SCl8 (P1) | HSE06+D3 | E_f -0.19 eV per atom
LiBaAlF₆ (F4̄3m, cubic) | PBE | E_f -3.53 eV per atom
Rb₂ZrF₆ (rubidium hexafluorozirconate) (I4/m, tetragonal) | PBE0 | E_f -3.54 eV per atom
Cs2AgAuBr6 (I4/mmm) | HSEsol | E_f -1.02 eV per atom
Mn₂WMoO₆ (P1, triclinic) | r2SCAN+U | E_f -2.02 eV per atom
RbPdBr₃ (Pm3̄m, cubic) | r²SCAN | E_f -1.07 eV per atom
FeO (iron(II) oxide) (Ama2, orthorhombic) | r2SCAN+U | E_f -1.40 eV per atom; vs measured: FeO (Fm-3m): formation enthalpy -266.52 kJ/mol, or -1.3811 eV/atom (298 K)
NdPt₃Si₂ (Imma, orthorhombic) | PBEsol | E_f -0.94 eV per atom
Ra₂TiPoO₆ (R3m, rhombohedral) | r2SCAN+rVV10 | E_f -2.68 eV per atom
TiFeB (P6̄2m, hexagonal) | PBE | E_f -0.70 eV per atom
YHBr (R3̄m, rhombohedral) | rev-vdW-DF2 | E_f -1.32 eV per atom
CsRb₂I₂Br (I4/mmm, tetragonal) | r2SCAN+rVV10 | E_f -1.81 eV per atom
MgWRu₈ (Amm2, orthorhombic) | r²SCAN | E_f 0.08 eV per atom
PdPtCuZn (I4/mmm, tetragonal) | r2SCAN+rVV10 | E_f -0.42 eV per atom
Sr3SnTeS7 (P63) | r2SCANh | E_f -1.37 eV per atom
Li₂PdO₂ (Immm, orthorhombic) | r²SCAN | E_f -1.50 eV per atom
Rb₂RuSF₄ (P4/mmm, tetragonal) | HSE06+D3 | E_f -1.97 eV per atom
damiaoite (PtIn₂) | r²SCAN | E_f -0.61 eV per atom
CrN (chromium nitride) (P6₃mc, hexagonal) | PBE | E_f -0.51 eV per atom; vs measured: CrN (Fm-3m): formation enthalpy -29.8 kcal/mol (298 K)
CsCr₂Cl₃F₃ (P1̄, triclinic) | r2SCAN+U+rVV10 | E_f -2.29 eV per atom
KOsO₂(OH)₂ (P2₁, monoclinic) | r²SCAN | E_f -1.22 eV per atom
CsV₃Bi₄Te (P6/mmm, hexagonal) | r²SCAN | E_f -0.27 eV per atom
Hf₉Re₄Be (P6₃/mmc, hexagonal) | r²SCAN | E_f -0.31 eV per atom
Tm₂PtCu₃ (R3̄m, rhombohedral) | r²SCAN | E_f -0.55 eV per atom
perovskite LaTmO₃ | PBE | E_f -3.51 eV per atom
LaY₃P₄ (R3̄m, rhombohedral) | r2SCAN+rVV10 | E_f -1.85 eV per atom
U₂TaWN₆ (P1̄, triclinic) | r²SCAN | E_f -1.29 eV per atom
Cm3O2Cl5 (P21/m) | r2SCAN+rVV10 | E_f -3.00 eV per atom
SmCuP₂ (I4/mmm, tetragonal) | PBE | E_f -0.87 eV per atom
TlNbO4 (I41md) | r2SCAN+rVV10 | E_f -2.00 eV per atom
NaBaMnRuO6 (F-43m) | r²SCAN | E_f -1.90 eV per atom
LiIr₂O₆ (C2/c, monoclinic) | r²SCAN | E_f -0.89 eV per atom